compound; case; functional; remark; result
F_i at the NiAl(110)/2L-graphene commensurate interface; one solute per 1.04 nm² of interface, 9:20 surface-cell match, rotation angle 30°, graphene under 0.8% and -1.2% in-plane strain; rev-vdW-DF2; "the same calculation in r2SCAN missed its lab check; an idealized interface, with no sites tried inside the graphene"; Rice-Wang change in the work of separation per solute atom (negative if embrittling) (solute on the graphene fracture surface) 2.64 eV
H at the coincidence interface of Cu(111) with β-Si3N4(0001); one solute atom per 0.50 nm², matched at 9:1 surface cells, rotated by 0°, Si3N4 strained by -0.3% and -0.3%; r2SCAN meta-GGA; "this method missed its lab check; an idealized interface, with no sites tried inside the Si3N4; may not be fully relaxed; the conductor would break within itself first; the fracture surfaces are metastable; holds only for this coverage, as the guest rebuilds the face; includes a transfer of charge that parted faces wouldn't have"; "Rice-Wang change in the work of separation per solute atom (negative if embrittling) (solute on the Si3N4 fracture surface) -1.20 eV; change in the work of separation per area (solute on the Si3N4 fracture surface) -0.39 J/m²"
C substituting for Si at the coincidence interface of C54 TiSi₂(001) with Si-terminated 3C-SiC(111); one solute in every 0.59 nm², 3:7 surface cells coincident, 10.7° twist, SiC lattice strained by 1.6% and 1%, axes ordered from a (shortest) to c (longest); RPBE; "the same calculation in r2SCAN missed its lab check; an idealized interface, with no sites tried inside the SiC; includes a transfer of charge that parted faces wouldn't have"; Rice-Wang change in the work of separation per solute atom (negative if embrittling) (solute on the SiC fracture surface) 0.68 eV
N at the coincidence interface of Cu(111) with Al-terminated wurtzite AlN(0001); one solute atom per 0.72 nm², matched at 13:9 surface cells, rotated by 13.9°, AlN strained by -2.2% and -2.2%; DFT (PBEsol); "the same calculation in r2SCAN missed its lab check; an idealized interface, with no sites tried inside the AlN; the conductor would break within itself first; includes a transfer of charge that parted faces wouldn't have"; Rice-Wang change in the work of separation per solute atom (negative if embrittling) (solute on the AlN fracture surface) -2.23 eV
substitutional Mn on the Al sublattice at the Σ9 (221)/[11̄0] STGB in CsCl-type NiAl; solute concentration at the boundary of 1 atom/0.74 nm²; RPBE; "not checked against measurements; the cut leaves faces that lie above the crystal's plain ones"; Rice-Wang change in the work of separation per solute atom (negative if embrittling) (solute at its most stable site on either fracture surface) -0.02 eV
Ta at a Cu site of the [001] Σ5 (310) symmetric tilt grain boundary in θ-CuAl₂; solute concentration at the boundary of 1 atom/0.91 nm²; r2SCAN meta-GGA; "not checked against measurements; a lower, rearranged form isn't counted; may depend strongly on the coverage"; "Rice-Wang change in the work of separation per solute atom (negative if embrittling) (solute at its most stable site on either fracture surface) -0.11 eV; change in the work of separation per area (solute at its most stable site on either fracture surface) -0.02 J/m²; free-surface segregation energy from a substitutional site in bulk CuAl2 (negative if bound) (solute at its most stable site on either fracture surface) -0.76 eV"
Zn at the Mo(110)/TiN(111) coincidence interface with N-terminated TiN; interfacial solute density of one atom per 0.98 nm², 14:13 surface cells in coincidence at 0.8°, TiN side strained by 0.2% and -2.7%; RPBE; "the same calculation in r2SCAN missed its lab check; an idealized interface, with no sites tried inside the TiN; the fracture surfaces are metastable"; Rice-Wang change in the work of separation per solute atom (negative if embrittling) (solute on the Mo fracture surface) -1.28 eV
tetragonal MoSi₂(110) ∥ α-quartz SiO₂(0001) (O-terminated) coincidence interface with Sb on an Si site; interfacial solute density of one atom per 1.59 nm², 9:7 surface cells in coincidence at 19°, SiO₂ side strained by 4.4% and 4%; RPBE; "the same calculation in r2SCAN missed its lab check; an idealized interface, with no sites tried inside the SiO2; the partner has distorted; the conductor would break within itself first; the fracture surfaces are metastable; the bare oxygen-rich face may have a lower form"; Rice-Wang change in the work of separation per solute atom (negative if embrittling) (solute on the MoSi2 fracture surface) -1.64 eV
Ni at the coincidence interface of Mo(110) with two sheets of graphene; one solute atom per 1.12 nm², matched at 16:22 surface cells, rotated by 6.2°, graphene strained by -0.1% and -2.6%; rev-vdW-DF2; "the same calculation in r2SCAN missed its lab check; an idealized interface, with no sites tried inside the graphene"; Rice-Wang change in the work of separation per solute atom (negative if embrittling) (solute on the graphene fracture surface) 3.54 eV
Sn at the Σ5 (001) twist grain boundary in fcc Ir; one solute atom per 0.74 nm²; RPBE; only its sign in r2SCAN was checked against measurements; Rice-Wang change in the work of separation per solute atom (negative if embrittling) (solute at its most stable site on either fracture surface) -1.98 eV
Cu substituting for Al at the coincidence interface of RuAl(110) with Ti(0001); one solute atom per 1.26 nm², matched at 10:18 surface cells, rotated by 5.3°, Ti strained by -2.2% and -4.2%; DFT (PBEsol); "the same calculation in r2SCAN missed its lab check; an idealized interface, with no sites tried inside the Ti; a lower structure may exist; a lower, rearranged form isn't counted; the conductor would break within itself first"; Rice-Wang change in the work of separation per solute atom (negative if embrittling) (solute on the Ti fracture surface) 1.84 eV
Mn solute at the CSL-matched Cu(111)‖Mo(110) interface; 1 solute per 1.11 nm², 10:8 surface unit cell match, twist angle 5.3°, Mo strain 0.3% and -1.7%; DFT (PBEsol); "the same calculation in r2SCAN missed its lab check; an idealized interface, with no sites tried inside the Mo; the conductor would break within itself first"; Rice-Wang change in the work of separation per solute atom (negative if embrittling) (solute on the Cu fracture surface) 0.28 eV
Co_Al at the Σ3 (111)[11̄0] STGB in CsCl-type IrAl; solute concentration at the boundary of 1 atom/0.62 nm²; RPBE; "not checked against measurements; the fracture surfaces are metastable"; Rice-Wang change in the work of separation per solute atom (negative if embrittling) (solute left where the cleavage finds it) 0.36 eV
interstitial H at the NiAl(110)/N-terminated wurtzite AlN(0001̄) coincidence interface; interfacial solute density of one atom per 0.93 nm², 8:11 surface cells in coincidence at 12.4°, AlN side strained by 3.7% and -2.7%; RPBE; "the same calculation in r2SCAN missed its lab check; an idealized interface, with no sites tried inside the AlN; the conductor would break within itself first"; Rice-Wang change in the work of separation per solute atom (negative if embrittling) (solute on the NiAl fracture surface) -0.41 eV
W substituting for Si at the Σ5 (310)[001] symmetric tilt grain boundary in fluorite CoSi2; one solute atom per 0.89 nm²; r2SCAN meta-GGA; "not checked against measurements; the fracture surfaces are metastable; the host has moments that may be an artifact"; "Rice-Wang change in the work of separation per solute atom (negative if embrittling) (solute at its most stable site on either fracture surface) -1.08 eV; change in the work of separation per area (solute at its most stable site on either fracture surface) -0.19 J/m²; free-surface segregation energy from a substitutional site in bulk CoSi2 (negative if bound) (solute at its most stable site on either fracture surface) -1.73 eV"
Fe at the Ru(0001)/β-Si₃N₄(0001) coincidence interface; interfacial solute density of one atom per 1.58 nm², 25:3 surface cells in coincidence at 30°, Si₃N₄ side strained by 2.6% and 2.6%; r2SCAN meta-GGA; "this method missed its lab check; an idealized interface, with no sites tried inside the Si3N4; the fracture surfaces are metastable; includes a transfer of charge that parted faces wouldn't have"; "Rice-Wang change in the work of separation per solute atom (negative if embrittling) (solute on the Si3N4 fracture surface) 0.37 eV; change in the work of separation per area (solute on the Si3N4 fracture surface) 0.04 J/m²"
interfacial Br in the Cu(111)/bcc-Ta(110) coincidence-lattice supercell; 1 solute per 0.78 nm², 14:10 surface unit cell match, twist angle 10.2°, Ta strain 3.1% and -2.7%; DFT (PBEsol); "the same calculation in r2SCAN missed its lab check; an idealized interface, with no sites tried inside the Ta; the conductor would break within itself first"; Rice-Wang change in the work of separation per solute atom (negative if embrittling) (solute on the Cu fracture surface) -3.09 eV
O on an interstitial site of the Si-terminated NiSi₂(111) / N-terminated TiN(111) coincidence interface; interfacial solute density of one atom per 0.88 nm², 7:12 surface cells in coincidence at 10.9°, TiN side strained by -2.8% and -2.8%; RPBE; "the same calculation in r2SCAN missed its lab check; an idealized interface, with no sites tried inside the TiN; the fracture surfaces are metastable; the conductor would break within itself first"; Rice-Wang change in the work of separation per solute atom (negative if embrittling) (solute on the TiN fracture surface) 1.65 eV
Ti at the Ir/TaN coincidence phase boundary, (111) plane of Ir against the Ta-terminated (0001) plane of WC-type TaN; interfacial solute density of one atom per 1.02 nm², 16:13 surface cells in coincidence at 13.9°, TaN side strained by 2.7% and 2.7%; DFT (PBEsol); "the same calculation in r2SCAN missed its lab check; an idealized interface, with no sites tried inside the TaN; the conductor would break within itself first"; Rice-Wang change in the work of separation per solute atom (negative if embrittling) (solute on the TaN fracture surface) 2.61 eV
Zn on the Si site at the (131) twin boundary in C54 TiSi₂; 0.73 nm² of boundary area per solute atom, cell axes in order of increasing length a, b, c; RPBE; not checked against measurements; Rice-Wang change in the work of separation per solute atom (negative if embrittling) (solute left where the cleavage finds it) -0.07 eV
S solute at the CSL-matched Mo(110)‖Ti(0001) interface; 1 solute per 1.05 nm², 15:14 surface unit cell match, twist angle 0.4°, Ti strain 1.4% and -0.6%; r2SCAN meta-GGA; "this method missed its lab check; an idealized interface, with no sites tried inside the Ti; the partner has distorted; a lower, rearranged form isn't counted; the host has moments that may be an artifact"; "Rice-Wang change in the work of separation per solute atom (negative if embrittling) (solute on the Mo fracture surface) -0.87 eV; change in the work of separation per area (solute on the Mo fracture surface) -0.13 J/m²"
Sb at the Cu(111)/TiN(111) coincidence interface with N-terminated TiN; interfacial solute density of one atom per 0.66 nm², 4:3 surface cells in coincidence at 30°, TiN side strained by -2.4% and -2.4%; RPBE; "the same calculation in r2SCAN missed its lab check; an idealized interface, with no sites tried inside the TiN"; Rice-Wang change in the work of separation per solute atom (negative if embrittling) (solute on the Cu fracture surface) -1.59 eV
Ti substituting for Al at the Al₃Sc(111)/Ta-terminated WC-type TaN(0001) coincidence interface; interfacial solute density of one atom per 0.87 nm², 1:4 surface cells in coincidence at 0°, TaN side strained by -1.6% and -1.6%; r2SCAN meta-GGA; "this method missed its lab check; an idealized interface, with no sites tried inside the TaN; the host has moments that may be an artifact; the conductor would break within itself first"; "Rice-Wang change in the work of separation per solute atom (negative if embrittling) (solute on the TaN fracture surface) 0.23 eV; change in the work of separation per area (solute on the TaN fracture surface) 0.04 J/m²"
Ti replacing Co at the coincidence interface between the Si-terminated (111) face of CoSi₂ and a graphene bilayer; one solute per 1.10 nm² of interface, 3:7 surface-cell match, rotation angle 10.9°, graphene under 0.1% and 0.1% in-plane strain; RPBE+D4; "the same calculation in r2SCAN missed its lab check; an idealized interface, with no sites tried inside the graphene; a lower, rearranged form isn't counted"; Rice-Wang change in the work of separation per solute atom (negative if embrittling) (solute on the CoSi2 fracture surface) 0.47 eV